Computed values

| crystal | symmetry | functional | remark | energy of formation [eV per atom] | experiment |
|---|---|---|---|---|---|
| RhIr2 intermetallic | I4/mmm, No. 139 | PET-OMat-S (machine-learned potential) | - | -0.02 | - |
| CaC4S4 | I41/amd | r2SCAN+D3(BJ) | - | -0.08 | - |
| Y2Co2Ga intermetallic | Immm, No. 71 | SevenNet-0 (machine-learned potential) | - | -0.41 | - |
| Mg2ZnO3 (magnesium zinc oxide) | Pmmm, No. 47 | r²SCAN | - | -2.55 | - |
| CdAs2O6 | P-31m | r2SCAN-L | - | -1.33 | - |
| LaZr2NbO8 | I-4 | HSE06 | - | -3.34 | - |
| Cs2ThCl5I | I4mm, No. 107 | PBEsol | - | -2.11 | - |
| InAl3N2As2 | Cm | r2SCAN+SOC | doubtful: it includes the strain energy of another functional's geometry | -0.46 | - |
| Ga2Se2S | Cm, No. 8 | HSE06+D3(BJ) | - | -0.69 | - |
| Mn4C5 (manganese carbide) | I4/m, No. 87 | MACE-MPA-0 (machine-learned potential) | - | 0.48 | - |
| CaP4 (calcium phosphide) | P21/c, No. 14 | PET-MAD-S 1.6 (machine-learned potential) | - | -0.60 | - |
| SnSiO4 | C2221, No. 20 | PBEsol | - | -2.11 | - |
| K2OsO2Cl4 | I4/mmm, No. 139 | MACE-MPA-0+D3(BJ) (machine-learned potential) | - | -1.49 | - |
| KZrO3 (potassium zirconium oxide) | C2/m, No. 12 | PBEsol | doubtful: two programs disagree under PBEsol | -2.57 | - |
| Hf2V2N3 (hafnium vanadium nitride) | Imm2, No. 44 | r2SCAN+SOC | - | -1.29 | - |
| CaIr2As2 (calcium iridium arsenide) | I4/mmm, No. 139 | PET-MAD-S 1.6 (machine-learned potential) | - | -0.63 | - |
| SrSb2SnO6 | R3, No. 146 | LDA | doubtful: it includes the strain energy of another functional's geometry | -2.01 | - |
| GaP (gallium phosphide) | Pa-3, No. 205 | MS-PBEl | doubtful: it includes the strain energy of another functional's geometry | -0.22 | GaP (sphalerite, F-43m): formation enthalpy -24.8 kcal/mol (298 K, from cell with red phosphorus, emf) |
| Cs2AsOF5 | I4mm | r²SCAN | - | -2.56 | - |
| SrBiAsO6 | P312, No. 149 | LDA | - | -1.85 | - |
| CuPtSn8 intermetallic | C222, No. 21 | SevenNet-l3i5 (machine-learned potential) | - | -0.14 | - |
| Ga2Al4N5P | P3m1 | PET-OMat-S (machine-learned potential) | - | -0.89 | - |
| Ag7Al intermetallic | Fm-3m, No. 225 | PBEsol | - | -0.05 | - |
| Sc2GaCu3O6 (scandium gallium copper oxide) | C2/m, No. 12 | vdW-DF-C09 | - | -2.19 | - |
| Ba2HfS2Te2 | I4/mmm, No. 139 | PBEsol | - | -1.77 | - |
| LaAuSTe | R-3m, No. 166 | r2SCAN+D3(BJ) | - | -1.43 | - |
| Mg5S4Se | R3m | SevenNet-l3i5 (machine-learned potential) | - | -1.38 | - |
| TiPdAl intermetallic | P-62m, No. 189 | MS-PBEl | - | -0.72 | - |
| Ca2SnS3 (calcium tin sulfide) | P-3m1, No. 164 | PET-MAD-S 1.6 (machine-learned potential) | - | -1.77 | - |
| ScPdGa intermetallic | P-6m2, No. 187 | vdW-DF2 | - | -0.71 | - |
| BaAuIn intermetallic | P-6m2, No. 187 | r²SCAN | - | -0.70 | - |
| MgLaZn2In | I-4m2 | PBEsol | - | -0.36 | - |